| compound | space group | method | net magnetization [Bohr magnetons per atom] |
|---|---|---|---|
| cubic Mo₂RbF₇ | Fm-3m | r²SCAN+U | 0.00 |
| TlMgBr3 | Pnma | r²SCAN+rVV10 | 0.00 |